First-principles data

Formula  Case  Functional  Remark  Result
amorphous In-Zn mixed oxide with a molar In-to-Zn ratio of 1:1  O atom (bonded to 2 In and 1 Zn; 3.77 Å from the defect) at an O vacancy (charge 0; the missing O was bonded to 4 In; nearest metals In at 1.9 Å, In at 2.1 Å, In at 2.2 Å, In at 2.4 Å and Zn at 3.5 Å)  LAK on r2SCAN geometries  such values missed their lab check; a learned potential made the glass; it may ionize in a larger cell  ¹⁷O quadrupolar coupling constant C_Q -3.23 MHz
amorphous In-Ga mixed oxide with a molar In-to-Ga ratio of 1:2  O atom (bonded to 2 In and 1 Ga at 1.85 to 2.09 Å), sample 2, generated by quenching, no defect introduced  HSE06 on r2SCAN geometries  such values missed their lab check; a learned potential made the glass  ¹⁷O quadrupolar coupling constant C_Q 6.62 MHz
reduced-density amorphous InGaZnO4 (ρ = 4.75 g cm⁻³)  O atom (bonded to 1 In, 1 Ga and 1 Zn; 3.74 Å from the defect) at interstitial H (charge +1; as a hydroxyl; nearest metals Ga at 2.4 Å, In at 2.7 Å, Zn at 2.9 Å, In at 2.9 Å and Zn at 3.2 Å)  LAK on r2SCAN geometries  such values missed their lab check; a learned potential made the glass  ¹⁷O quadrupolar coupling constant C_Q 4.53 MHz
amorphous In-Zn mixed oxide with a molar In-to-Zn ratio of 1:3  O atom (bonded to 2 In and 2 Zn; 3.97 Å from the defect) at interstitial H (charge -1; as a hydroxyl; nearest metals Zn at 2.4 Å, In at 2.5 Å, Zn at 2.6 Å, In at 2.6 Å and Zn at 2.8 Å)  r2SCAN  such values missed their lab check; a learned potential made the glass; metals trap two of the electrons, and in HSE06 such forms are almost never as stable as charge +1; includes a lasting rearrangement of the glass  ¹⁷O quadrupolar coupling constant C_Q 2.92 MHz; electric-field-gradient (EFG) asymmetry η 0.68
In-Ga-Zn oxide (amorphous, 3:1:2 metal atomic ratio)  O atom (bonded to 2 In and 1 Ga; 3.35 Å from the defect) at interstitial H (charge +1; as a hydroxyl; nearest metals Zn at 2.5 Å, Ga at 2.5 Å, In at 2.6 Å, In at 2.8 Å and In at 2.9 Å)  HSE06 on r2SCAN geometries  such values missed their lab check; a learned potential made the glass  ¹⁷O quadrupolar coupling constant C_Q 5.40 MHz
In-Ga-Zn oxide (amorphous, 5:1:3 metal atomic ratio)  O atom (bonded to 4 In; 3.90 Å from the defect) at an O vacancy (charge 0; the missing O was bonded to 4 In; nearest metals In at 1.8 Å, In at 2.2 Å, In at 2.3 Å, In at 2.5 Å and In at 3.7 Å)  r2SCAN  such values missed their lab check; a learned potential made the glass  ¹⁷O quadrupolar coupling constant C_Q 2.22 MHz; electric-field-gradient (EFG) asymmetry η 0.83
amorphous Ga-Zn mixed oxide with a molar Ga-to-Zn ratio of 1:2  O atom (bonded to 1 Ga and 2 Zn; 2.86 Å from the defect) at an O vacancy holding one H (charge -1; as H on metal; the missing O was bonded to 2 Ga and 1 Zn; nearest metals Ga at 1.6 Å, Ga at 1.7 Å, Zn at 2.1 Å, Zn at 2.6 Å and Zn at 3.5 Å)  r2SCAN  such values missed their lab check; a learned potential made the glass; metals trap two of the electrons, and in HSE06 such forms are almost never as stable as charge +1  ¹⁷O quadrupolar coupling constant C_Q 5.14 MHz; electric-field-gradient (EFG) asymmetry η 0.55
amorphous In-Ga oxide (In:Ga = 1:1)  O atom (bonded to 1 In and 3 Ga at 1.88 to 2.15 Å), defect-free, quenched sample 1  r2SCAN  such values missed their lab check; a learned potential made the glass  ¹⁷O quadrupolar coupling constant C_Q -2.55 MHz; electric-field-gradient (EFG) asymmetry η 0.46
non-crystalline In2O3  O atom (bonded to 4 In; 3.89 Å from the defect) at an O vacancy holding one H (charge +1; as H on metal; the missing O was bonded to 4 In; nearest metals In at 2.0 Å, In at 2.1 Å, In at 2.4 Å, In at 2.4 Å and In at 3.7 Å)  LAK on r2SCAN geometries  such values missed their lab check; a learned potential made the glass  ¹⁷O quadrupolar coupling constant C_Q -2.87 MHz
amorphous Ga-Zn oxide (Ga:Zn = 5:1)  O atom (bonded to 3 Ga; 2.86 Å from the defect) at interstitial H (charge -1; as a hydroxyl; nearest metals Ga at 2.3 Å, Zn at 2.8 Å, Ga at 3.0 Å, Ga at 3.1 Å and Ga at 3.1 Å)  LAK on r2SCAN geometries  such values missed their lab check; a learned potential made the glass; metals trap two of the electrons, and in HSE06 such forms are almost never as stable as charge +1  ¹⁷O quadrupolar coupling constant C_Q -4.87 MHz
In-Ga-Zn oxide (amorphous, 1:1:2 metal atomic ratio)  O atom (bonded to 1 In and 3 Zn; 3.86 Å from the defect) at interstitial H (charge +1; as a hydroxyl; nearest metals Ga at 2.4 Å, Zn at 2.5 Å, Zn at 2.6 Å, Zn at 2.8 Å and Ga at 2.9 Å)  HSE06 on r2SCAN geometries  such values missed their lab check; a learned potential made the glass  ¹⁷O quadrupolar coupling constant C_Q -0.85 MHz
In-Ga-Zn oxide (amorphous, 2:1:1 metal atomic ratio)  O atom (bonded to 1 In and 2 Ga; 2.95 Å from the defect) at an O vacancy holding one H (charge +1; as H on metal; the missing O was bonded to 1 In, 1 Ga and 1 Zn; nearest metals Ga at 1.7 Å, Zn at 2.1 Å, In at 2.1 Å, In at 3.6 Å and In at 3.8 Å)  LAK on r2SCAN geometries  such values missed their lab check; a learned potential made the glass  ¹⁷O quadrupolar coupling constant C_Q 4.29 MHz
In-Ga-Zn oxide (amorphous, 1:4:1 metal atomic ratio)  O atom (bonded to 1 In and 2 Ga; 3.00 Å from the defect) at interstitial H (charge +1; as a hydroxyl; nearest metals Ga at 2.5 Å, Ga at 2.5 Å, Ga at 2.7 Å, Ga at 2.7 Å and Ga at 2.8 Å)  LAK on r2SCAN geometries  such values missed their lab check; a learned potential made the glass  ¹⁷O quadrupolar coupling constant C_Q 5.18 MHz
In-Ga-Zn oxide (amorphous, 1:1:4 metal atomic ratio)  O atom (bonded to 3 In and 1 Zn; 3.21 Å from the defect) at an O vacancy (charge +2; the missing O was bonded to 1 In, 1 Ga and 1 Zn; nearest metals In at 2.2 Å, Zn at 2.3 Å, Ga at 2.8 Å, Zn at 3.1 Å and Zn at 3.4 Å)  r2SCAN  such values missed their lab check; a learned potential made the glass  ¹⁷O quadrupolar coupling constant C_Q 1.70 MHz; electric-field-gradient (EFG) asymmetry η 0.77
amorphous In-Ga mixed oxide with a molar In-to-Ga ratio of 3:1  O atom (bonded to 1 In and 2 Ga; 2.99 Å from the defect) at an O vacancy (charge 0; the missing O was bonded to 2 In and 1 Ga; nearest metals Ga at 1.6 Å, In at 2.0 Å, In at 2.6 Å, In at 2.9 Å and In at 3.7 Å)  HSE06 on r2SCAN geometries  such values missed their lab check; a learned potential made the glass  ¹⁷O quadrupolar coupling constant C_Q 5.01 MHz
In-Ga-Zn oxide (amorphous, 3:1:1 metal atomic ratio)  O atom (bonded to 2 In, 1 Ga and 1 Zn; 3.09 Å from the defect) at an O vacancy (charge +2; the missing O was bonded to 2 In and 2 Zn; nearest metals Zn at 2.2 Å, Zn at 2.7 Å, In at 2.9 Å, Ga at 3.1 Å and Ga at 3.1 Å)  LAK on r2SCAN geometries  such values missed their lab check; a learned potential made the glass  ¹⁷O quadrupolar coupling constant C_Q 1.56 MHz